Calculations on La2Ni4AsPN2 (Amm2, orthorhombic) with DFT-LDA (remark: doubtful: it includes the strain energy of another functional's geometry) yield a mixing energy relative to LaNi2AsN and LaNi2PN in the Cmcm structure of -1.517 meV/atom.